Compound	Symmetry	Method	Calculated band gap [eV]
V-W-Mo compound V₃W₂Mo₃	Immm	HISS	0.00